{"compound": "splitting of chemisorbed Cu(C2H5) into adsorbed Cu(C2H4) and a hydrogen adatom on Al-terminated θ-CuAl2(001)", "method": "rev-vdW-DF2", "remark": "this method missed its lab check; the barrier may be too low, as DFT didn't follow the whole path", "barrier height from the adsorbed reactant to the transition state [eV]": 0.83}
{"compound": "CHOH* dissociation to HCO* + H* at the (110) surface of molybdenum", "method": "optB88-vdW//rev-vdW-DF2", "remark": "the same calculation in rev-vdW-DF2 missed its lab check", "barrier height from the adsorbed reactant to the transition state [eV]": 0.67}